* RhSi (space group Pnma, no. 62), unsupported 0.46-nm-thick nanosheet with (010) faces, made, 3-layer slab at 300 K, current in the [100] direction: PBEsol + non-self-consistent spin-orbit coupling on rescaled r2SCAN geometries (remark: not checked against measurements; functionals differ widely on its moments; run without spin, though it may be magnetic) ballistic conductance per width 2.73 G₀/nm, ballistic conductance per cross-sectional area 0.458 ×10¹⁵ S/m², ratio to the bulk's ballistic conductance per area 3.89, ratio to the bulk's conductivity (at the same constant relaxation time) 5.21